amorphous InGaZnO4 (cooled at 3 K/ps), O atom (neighbours Ga at 1.95 Å (which has 4 O), Ga at 2.00 Å (4 O), In at 2.07 Å (4 O), Zn at 2.11 Å (5 O); 2.44 Å from the defect) at an O vacancy (charge +2; the missing O was bonded to 2 In, 1 Ga and 1 Zn; nearest metals Zn at 2.0 Å, In at 2.4 Å, Ga at 2.6 Å, In at 2.8 Å and Zn at 3.2 Å)
functional: r2SCAN with a full core hole
remark: such values missed their lab check; a learned potential made the glass
O K-edge NEXAFS onset shift referenced to the same atom without the defect: 0.62 eV
O K-edge XANES centroid shift (same atom, with defect minus without): -0.04 eV

monoclinic O₂Zr in P2₁/c, substitutional Ir impurity at the Zr site, charge 0, spin 1/2, about C1 symmetry, nucleus: Zr with 7 O at 2.06 to 2.32 Å, 3.36 Å from the atom with the most spin
functional: r2SCAN on HSE06 geometries
remark: hardly checked against measurements for such a metal; the isotropic part is numerically unsure by about 3 MHz; the isotropic part lacks core polarization; in a test radical the isotropic part was over 25% off the all-electron value
isotropic component of the ⁹¹Zr hyperfine tensor: -10.4 MHz

Si–O bond cleavage in SiF₃-OGa(OH)₂(H₂O) (gallium silicate cluster model) by HF in aqueous solution, 3 additional explicit water molecules, 1 M etchant, associative mechanism
functional: PBE0-D3(BJ)/SMD//B3LYP-D4
remark: this method missed its lab check; includes the metal's uptake of water; the metal may hold too few waters; forms with a further bridge, which can be much lower, were left out
Gibbs energy change ΔG for forming the prereaction complex from the separated reactants at 25 °C: -17.9 kJ mol⁻¹
Gibbs free energy change at 25 °C from the separated reactants to transition state 1 (Si-F bond-forming step): 11.4 kJ mol⁻¹
free-energy difference at 25 °C (first intermediate, an adduct, minus separated reactants): -15.6 kJ mol⁻¹
ΔG(separated reactants → TS2) at 25 °C (H transfer): -16.4 kJ mol⁻¹
free energy of intermediate 2 (an adduct) with respect to the isolated reactants at 25 °C: -17.9 kJ mol⁻¹
free energy of the Si–O bond-forming transition state TS3 relative to the isolated reactants at 25 °C: 5.6 kJ mol⁻¹

Co(CO)₃(NO) on the Al/Co-terminated (110) surface of CoAl at an initial H coverage of 4.4 atoms nm⁻², lateral cell area: 0.91 nm²
functional: optB88-vdW//rev-vdW-DF2
remark: the same calculation in rev-vdW-DF2 missed its lab check on clean surfaces; an adsorbed state may be short-lived
adsorption energy relative to that on the clean surface (positive = destabilized): -0.04 eV

interfacial N dangling bond backed by two Si and one Ga, with H added, in Si₃N₄ on the polar faces of Al₀.₂₅Ga₀.₇₅N, 1.1 Å inside a-Si₃N₄, from interface 1, the metal face (0001) of Al₀.₂₅Ga₀.₇₅N against Si₃N₄
functional: DFT-r2SCAN
remark: one site in one model; a lower structure may be missing; the defect moves or rebonds away from this site; not checked against measurements
binding energy of H relative to an interstitial H 5.7 Å into the amorphous Si₃N₄, EF at the conduction-band minimum of Al₀.₂₅Ga₀.₇₅N (positive = bound): -0.52 eV

cubic O₃Y₂ in Ia3̄, substitutional Ca impurity at the Y site complexed with a substitutional Si impurity at the Y site, lowest formation energy configuration for each q
functional: DFT-HSE06
remark: not checked against measurements
algebraically smallest eigenvalue of Pij, the elastic dipole tensor, in the 0 charge state (positive if the crystal expands): -11.8 eV
P2 (q = 0), elastic dipole tensor eigenvalue with P1 ≤ P2 ≤ P3 (positive for expansion): -8.7 eV
maximum eigenvalue of the elastic dipole tensor Pij for q = 0 (positive = expansive): -6.2 eV

bare m-HfO₂(1̄11) surface, C atom (in C2H6N; bonded to 3 H and N; one of 2 alike) of the adsorbed product of the step Ta(NMe2)5 → Ta(NMe2)4* + NMe2*, at a coverage of 0.76/nm²
functional: r2SCAN ΔSCF on r2SCAN+rVV10 geometries
remark: its lab check passed, but had no case like this; the product may have lower forms
binding energy Eb of the carbon 1s level with respect to the vacuum level of the surface without adsorbates (calibrated to one measured line): 290.08 eV

Cl adsorbed on clean GaN(101̄0), coverage 4.1 nm⁻², A = 0.99 nm² per surface cell
functional: r2SCAN+rVV10
broken backbonds per supercell: 0

α-cristobalite SiO2(101) with 4.9 single silanols per nm², gain peak (mostly the bend of OH bonded to Al and Si) in the infrared difference spectrum (after less before, reacting groups only, field normal to the surface, 20 cm-1 line width) of the step Al-O-H* + HfCl4 → Al-O-HfCl3* + HCl (earlier: AlMe3 monomer binds at O-H and loses Me as CH4, then H2O replaces the grafted group's Me with OH, releasing CH4 (twice)), 1.6 nm² cell
functional: r2SCAN+rVV10
remark: such values missed their lab check in r2SCAN+rVV10; the product may have lower forms
harmonic frequency: 1213 cm-1

gas-phase ligand exchange WO2Cl2 + Al(N(CH3)2)3 → WO2(N(CH3)2)Cl + Al(N(CH3)2)2Cl
functional: ωB97X-D3(BJ)
length of the reacting W–Cl bond in the first reactant: 2.25 Å
BO_Mayer(W–Cl) of the reacting bond in reactant 1: 1.09
Hirshfeld partial charge on the W atom of the first reactant: 0.78 e
second reactant's reacting Al–N bond length: 1.78 Å
Mayer bond index for the Al-N bond that reacts in the second reactant: 1.11
q_Hirshfeld(Al) in reactant 2: 0.58 e

amorphous Ga2O3, O atom (bonded to 3 Ga; 2.84 Å from the defect) at interstitial H (charge +1; as a hydroxyl; nearest metals Ga at 2.4 Å, Ga at 2.4 Å, Ga at 2.8 Å, Ga at 3.0 Å and Ga at 3.3 Å)
functional: DFT-r2SCAN
remark: such values missed their lab check; a learned potential made the glass
¹⁷O NMR quadrupolar coupling parameter C_Q: 4.25 MHz
quadrupole asymmetry parameter η: 0.77

amorphous Zn2SiO4, reaction Si-O + CH3OH → Si-OCH3 + H-O of one molecule with one Si-O bond, at one 1.66 Å bond picked as typical, with the attacked Si bonded to 4 O, and the leaving O to 2 Si and 1 Zn at angles of 120° and 121° to the bond, with the molecule beside it, before it reacts
functional: r2SCAN+rVV10
remark: a learned potential made the glass; other bonds change too
net atomic charge on the attacked Si (Bader): 3.22 e
Bader charge on the leaving O atom: -1.63 e
AIM charge on the oxygen atom from the reactant molecule: -1.26 e
AIM charge on the hydrogen atom being transferred: 0.65 e

zircon-type O₄SiZr, substitutional La impurity at the Zr site, charge 0, spin 1/2, about C1 symmetry, nucleus: Zr with 8 O at 2.05 to 2.31 Å, 2.11 Å from the atom with the most spin
functional: PBEsol on HSE06 geometries
remark: the defect's images may have set the spin's place; the isotropic part lacks core polarization
⁹¹Zr dipolar hyperfine term T (A∥ = a_iso + 2T): 0.33 MHz

HfSiO4 in I41/amd, F on O's site next to La on Hf's site, charge -1, spin 1/2, about Cs symmetry, nucleus: F with 1 Si at 1.85 Å, 1 Hf at 2.37 Å and 1 La at 2.42 Å, part of the defect, 1.85 Å from the atom with the most spin
functional: DFT-HSE06
remark: this charge is never the stable one; in a test radical the isotropic part was over 25% off the all-electron value
isotropic part of the fluorine-19 hyperfine coupling: -4.77 MHz
anisotropic ¹⁹F hyperfine constant b (A∥ = a + 2b): 1.55 MHz

boundary diffusion of F in hcp Ru along the (112̄2)[11̄00] symmetric tilt boundary
functional: DFT-PBEsol
remark: the same calculation in r2SCAN missed its lab check
F interstitial migration barrier along [11̄00]: 1.57 eV
F interstitial migration barrier along [112̄3̄]: 0.80 eV

gaseous C6F6, name: hexafluorobenzene
functional: binary-encounter-Bethe (BEB) theory on G0W0 levels//ωB97X-D3(BJ)
remark: this method missed its lab check
maximum total ionisation cross section by electron impact: 16.3 Å²

Si in Fd3̄m, Bi_Si at the 60° perfect dislocation, Burgers vector 1/2⟨110⟩, line along ⟨110⟩, glide plane (111), core structure: glide set, with a 5/7 ring and its core atoms paired along the line, one defect per 15.4 Å of line
functional: HSE06 on r2SCAN geometries
remark: not checked against measurements
lowest-formation-energy charge state in the dislocation core, EF at midgap: 1 e
most stable charge state in the bulk with the Fermi level at mid-gap: 1 e

N vacancy in the interfacial region of pseudomorphic Al₀.₅Ga₀.₅N on GaN(0001), 6.1 Å into the Al₀.₅Ga₀.₅N from interface 1, the Ga-face (0001) of GaN against Al₀.₅Ga₀.₅N, site bonded to 2 Al + 2 Ga
functional: DFT-HSE06
remark: one site in one model; a metastable level; this method missed its lab check
vertical trap level above EV of GaN, charge state +2 → +1: 1.58 eV
lattice relaxation energy following the vertical +2 → +1 transition: 1.06 eV
ΔQ = (Σ mi ΔR_i²)^½ between charge states +2 and +1: 3.7 amu^½ Å

Al(CH₃)Cl(ads) → AlCl(ads) + CH₃(ads) on Ni₂Al₃(101̄1) with Al termination
functional: RPBE//rev-vdW-DF2
remark: the barrier may be too low, as DFT didn't follow the whole path
forward barrier Ea,fwd, referenced to the adsorbed reactant: 0.44 eV

bare, unpassivated (001) surface of the C54 polymorph of TiSi₂, Si atom (bonded to 2 F, and to 2 Si of the surface) of intact adsorbed SiF2, at a coverage of 0.64/nm²
functional: r2SCAN ΔSCF on r2SCAN+rVV10 geometries
remark: its lab check passed, but had no case like this; the thin slab distorts; the surface is metastable, as it has a lower form; a bond of the surface opens
Si 2p3/2 BE (vs. EF, one-point calibration to experiment): 100.74 eV
EB(Si 2p3/2) − EB(substrate Si 2p3/2): 1.77 eV
initial-state part of BE(Si 2p3/2) − BE(substrate Si 2p3/2): 1.33 eV
final-state contribution to the Si 2p3/2 core-level shift relative to the substrate peak: 0.44 eV

a bilayer of α-In2Se3-type In2S3 (fourfold side down) on α-In2Se3-type In2S3 (fourfold side up) sliding from AcBbA BcCaB to AcBbA CaAbC stacking, at +4% biaxial strain, sites lettered from the bottom, anions in capitals
functional: rev-vdW-DF2
remark: not checked against measurements; this method probably binds layers somewhat too strongly
interlayer binding energy per unit area: 15.95 meV/Å^2

a 2-atom Fe cluster on monolayer WS2, lowest flat-lying form
functional: r2SCAN+rVV10
smallest Fe-Fe separation within the cluster: 2.64 Å
minimum distance to surface S atoms: 2.07 Å
overall charge state of the cluster from Bader charge analysis: 1.13 e
Hirshfeld-partitioned net spin moment on the supported cluster: 4.6 Bohr magnetons
E_adh (vs. isolated cluster at its as-adsorbed geometry, positive if bound): 2.22 eV

AlN(101̄0) (clean surface), reaction PH3(g) → PH2* + H* (dissociative adsorption; PH2 goes to the Al atom and H to the N atom) at two bonded surface atoms (bare Al and bare N), lateral cell size 1.23 nm²
functional: r2SCAN+rVV10
vibrational zero-point contribution to the energy barrier from the adsorbed state: -0.12 eV
ΔZPE‡ relative to the separated reactants: -0.02 eV
vibrational zero-point contribution to the adsorption energy ΔE_ads in the pre-reaction complex: 0.09 eV
zero-point energy correction to ΔE_rxn (separated reactants → product): 0.15 eV

decomposition of adsorbed SiBrCH₃ to adsorbed CH₃ and adsorbed SiBr on the Mo(110) surface
functional: optB88-vdW//rev-vdW-DF2
remark: the same calculation in rev-vdW-DF2 missed its lab check
forward barrier Ea,fwd, referenced to the adsorbed reactant: 0.39 eV